Task: estimate the r²SCAN result for Gd_Y in YAG (yttrium aluminium garnet) (remark: this charge state isn't settled).
Answer: d_min(Gd–O), q = +1 2.28 Å and Δr(Gd) from the lattice site, q = +1 0.02 Å

Q: What does HSE06 give for Gd_Mg in ZnMgO2 (Pmc21) (ordered alloy)?
A: The d_min(Gd–O), q = +1 is 2.15 Å and the Δr(Gd) from the lattice site, q = +1 is 0.08 Å.